{"formula": "rhombohedral Hg2 Te1 Tl2", "sg": "R-3m", "xc": "optB86b-vdW", "ΔEf [eV atom⁻¹]": -0.2}
{"formula": "CoTi2O5", "sg": "Cmcm", "xc": "DFT-HSE06", "ΔEf [eV atom⁻¹]": -2.8}
{"formula": "rhombohedral Li1 N2 Ta1", "sg": "R-3m", "xc": "DFT-r2SCAN", "ΔEf [eV atom⁻¹]": -1.2}
{"formula": "IrSn2", "sg": "Fm-3m", "xc": "DFT-r2SCAN", "ΔEf [eV atom⁻¹]": -0.3}
{"formula": "orthorhombic Rh3 Sb1 Te1", "sg": "Pmc2_1", "xc": "r²SCAN+rVV10", "ΔEf [eV atom⁻¹]": -0.3}
{"formula": "Sr8Cu3In4N5", "sg": "Immm", "xc": "r²SCAN+rVV10", "ΔEf [eV atom⁻¹]": -0.7}
{"formula": "tetragonal Mo4 Ta3 Ti2", "sg": "I4/mmm", "xc": "DFT-r2SCAN", "ΔEf [eV atom⁻¹]": -0.1}
{"formula": "monoclinic F4 Na2 Pd1", "sg": "P2_1/c", "xc": "r²SCAN+rVV10", "ΔEf [eV atom⁻¹]": -2.4}
{"formula": "rhombohedral H4 Pr2 Te1", "sg": "R-3m", "xc": "DFT-r2SCAN", "ΔEf [eV atom⁻¹]": -1.0}
{"formula": "hexagonal Ba1 Sn3", "sg": "P6_3/mmc", "xc": "r²SCAN+rVV10", "ΔEf [eV atom⁻¹]": -0.5, "expt.": "formation enthalpy -194.6 kJ/mol"}
{"formula": "orthorhombic Co3 Fe3 Ge2", "sg": "Pmmm", "xc": "DFT-r2SCAN", "ΔEf [eV atom⁻¹]": -0.1}
{"formula": "tetragonal Ni1 P1 Zr4", "sg": "P4/nbm", "xc": "DFT-r2SCAN", "ΔEf [eV atom⁻¹]": -0.7}